SevenNet-0 (machine-learned potential) gives YRhF6 (R-3) a G_H of 18.71 GPa, a modulus of elasticity (Hill average) of 44.07 GPa, a C11 of 39.84 GPa, a C12 of 1.38 GPa, a C13 of 21.16 GPa and a C33 of 57.65 GPa.